Calculated properties

DFT (LDA) run on TaMoS3Se in P3m1 finished: atomic volume = 18.2 Å³/atom
DFT-PBE run on Tl3AsO3 in R3m finished: atomic volume = 23.0 Å³/atom